compound	space group	method	mean Bader basin volume (Y) [Å³]	mean Bader basin volume (Fe) [Å³]	mean Bader basin volume (Ga) [Å³]
YFeGa₄	P2₁/m	r2SCAN	15.7	14.3	18.4